Crystal, Space group, Theory, Formation energy [eV/atom]
lacunar spinel GaMo4S8, F-43m, DFT-r2SCAN, -0.93
Ba2CdHfO5, Pmma, DFT-r2SCAN, -2.87
LiBa3LaTeO8, Cmcm, r2SCAN+rVV10, -2.70
CaSnTe2, Cmcm, r2SCAN+rVV10, -1.04
Ti6Fe5In2, Cmmm, DFT-r2SCAN, -0.19
PdZr8P4Se8, R3m, DFT-r2SCAN, -1.47
GaAl(NH3)Se3, P2_1, rev-vdW-DF2, -0.57
Ni3GeSi5, P4/nmm, DFT-r2SCAN, -0.31
KPbBiTeO6, R-3, DFT-r2SCAN, -1.36
Cs2C2O4, Pbam, DFT-r2SCAN, -1.66
Ni7Ga16CrS32, C2/m, r2SCAN+rVV10, -0.76
LaY2B6, R-3m, DFT-r2SCAN, -0.46
PbTiO4, P21/c, r2SCAN+rVV10, -2.15
Mn2Ga5, P4/mbm, DFT-r2SCAN, -0.15
Cs2MgSiS4, P2/c, DFT-HSE06, -1.34
Rb2K4Mg3Si3Te6Se6, P-42_1m, r2SCAN+rVV10, -1.04
Mg3Sc2GeS4, C2/m, DFT-r2SCAN, -1.55
ordered Ge0.125Si0.875, P-43m, DFT-HSE06, 0.01
Ni3Ir2Zn4GeSb, P3m1, DFT-r2SCAN, -0.20
SrMgSi2S6, I4/mcm, r2SCAN+rVV10, -1.25
InGeSiAs, Cc, DFT-r2SCAN, -0.04
Tl4Au6Se5, P31m, r2SCAN+rVV10, -0.20
LiIn5Se8, R-3m, DFT-r2SCAN, -0.77
Pd3Pt3GeSb2, P-62m, DFT (LDA), -0.37
La2BiSe, R-3m, r2SCAN+rVV10, -1.77
RbSc2Hf4B10O2, P3m1, DFT-r2SCAN, -1.36
Ba12Lu22AgScO48, Pm, DFT-r2SCAN, -3.41
Mg9Ir2Te59O130, P1, DFT-r2SCAN, -1.24
Ca4Ru6O19, I23, DFT-r2SCAN, -1.72
LiZnSiO3(OH), P2_1, r2SCAN+D4, -2.21
Ni7CuGeSi3, Pm, DFT-r2SCAN, -0.40
RbLa3Te4, P6_3/mmc, r2SCAN+rVV10, -1.78